1. 2H-tungsten disulfide (space group P6$_{3}$/mmc), carbon-molybdenum pair (CS–MoW), 2H phase, at the experimental lattice parameters, q = 0: DFT-r2SCAN (remark: such values missed their lab check, which had only other elements) average change in sulfur 2p binding energy from its perfect-crystal value for 2 atoms 3.9 Å from the defect center (initial-state approximation) -0.08 eV, average change in tungsten 4f binding energy from its perfect-crystal value for 2 atoms 4.0 Å from the defect center (initial-state approximation) 0.02 eV, average change in sulfur 2p binding energy from its perfect-crystal value for 2 atoms 4.1 Å from the defect center (initial-state approximation) -0.03 eV
2. 2H-molybdenum disulfide (space group P6$_{3}$/mmc), nitrogen-rhenium pair (NS–ReMo), 2H phase, at the experimental lattice parameters, q = 0: DFT-r2SCAN (remark: such values missed their lab check, which had only other elements) average change in sulfur 2p binding energy from its perfect-crystal value for 2 atoms 4.0 Å from the defect center (initial-state approximation) -0.12 eV, initial-state Mo 3d core-level shift ΔE$_{B}$ with respect to the perfect crystal for the atom at 4.0 Å from the defect centre 0.09 eV